r2SCAN run on cubic Al₁₂La₄Rh in Im3̄m finished: real permittivity ε′ at 633 nm = -0.55, imaginary relative permittivity (2nk) at 633 nm = 27